According to r²SCAN ΔSCF, a N-site vacancy in β-Si3N4 (P63/m) (charge +1, on the N site with 3 Si at 1.73 Å, atom: Si with 3 N at 1.72 Å, 1.7 Å from the defect) (remark: such values missed their lab check; the frozen core may make Si's shifts 10 to 20% too large) has a Si 2p XPS chemical shift relative to the defect-free host of 0.48 eV, an initial-state contribution to the Si 2p core-level shift relative to the perfect crystal of 1.12 eV and a final-state term of the Si 2p CLS (referenced to the defect-free bulk) of -0.64 eV. According to DFT (PBEsol), wz-Al0.75Sc0.25N with Zr and compensating vacancies on 6.25% and 2.08% of the cation lattice sites, respectively ((0001) film at +2% biaxial strain, one quasi-random Al32Sc12Zr3N48 cell) (remark: the same calculation in r2SCAN+rVV10 missed its lab check; functionals disagree widely) has a kt² of 42.6 %.